Calculated properties

| Formula | Symmetry | Case | Theory | Remark | Result |
|---|---|---|---|---|---|
| rhombohedral CdCr2SnO6 | #146 | - | PBEsol+U | - | maximum local spin moment 2.911 μ_B |
| PtPd2Ga | P4/mmm | - | LDA | - | volume 14.1 Å3/atom |
| tetragonal ordered InSb0.2As0.8 | #139 | - | AM05 | doubtful: it includes the strain energy of another functional's geometry | formation energy per atom -0.02 eV per atom |
| rhombohedral AuGa4Sb | #166 | - | optB86b-vdW | - | near-Fermi-level density of states (DOS, window half-width ≈ 0.2 eV) 0.408 states/eV per atom |
| cubic UCo2 | #227 | - | PBEsol+SOC | - | magnetic moment per atom 0.17 μB per atom |
| Nb3VCr2Co2 | Cmmm | - | r2SCAN | - | volume 13.7 Å3/atom |
| hexagonal MnNi5 | #189 | (0001)-plane biaxial strain: -0.75% | MEAM (force field) | - | strain energy 1.563 meV per atom; mean in-plane stress (negative in compression) -3.033 GPa |
| tetragonal BiGaO3 | #99 | - | LDA | - | electron band mass 0.35 m_e |